[r²SCAN] ordered Ti2Ge0.5Si0.5 (space group P4/mcc, no. 124): Fermi-level density of states = 0.43 per eV per atom
[r²SCAN] Pd4MnBa2As3 (space group P-4m2, no. 115): Fermi-level density of states = 0.50 per eV per atom
[r²SCAN] AuAs (space group P42/mmc): Fermi-level density of states = 0.17 per eV per atom
[r²SCAN] BiVSe2 (space group C2): Fermi-level density of states = 0.17 per eV per atom
[r²SCAN] Au5CuY6 (space group Cmmm, no. 65): Fermi-level density of states = 0.57 per eV per atom
[r²SCAN] NiCe (space group Cmcm, no. 63): Fermi-level density of states = 1.93 per eV per atom
[r²SCAN] Bi3Ga3Y10 (space group P-62m, no. 189): Fermi-level density of states = 0.47 per eV per atom
[r²SCAN] Ga3Zn2Mg (space group R-3m, no. 166): Fermi-level density of states = 0.31 per eV per atom
[r²SCAN] InPd2Pr2 (space group P4/mbm, no. 127): Fermi-level density of states = 0.58 per eV per atom
[r²SCAN+U] double perovskite OsNiBa2O6: Fermi-level density of states = 0.60 per eV per atom
[r²SCAN] face-centered cubic Sn: Fermi-level density of states = 0.51 per eV per atom
[r²SCAN] AlTa3C (space group Cmcm, no. 63): Fermi-level density of states = 0.34 per eV per atom
[r²SCAN] CaSrSi3 (space group Cmcm, no. 63): Fermi-level density of states = 0.38 per eV per atom
[r²SCAN+rVV10] YCa2Sr3Te6 (space group C2/m, no. 12): Fermi-level density of states = 0.23 per eV per atom
[r²SCAN] MnAu6Al (space group I4/mmm): Fermi-level density of states = 0.28 per eV per atom
[r²SCAN] Sn2IrNi (space group Pnnm, no. 58): Fermi-level density of states = 0.42 per eV per atom